r²SCAN predicts that the Rh_Ta defect in orthorhombic tantalum(V) nitride (Ta3N5) (Cmcm, no. 63) (8f site, 6-fold N coordination, ⟨d⟩ = 2.09 Å) (remark: this charge state isn't settled) has a r_min(Rh–N), charge state q = -2 of 2.06 Å and a Δr(Rh) from the lattice site, q = -2 of 0.10 Å.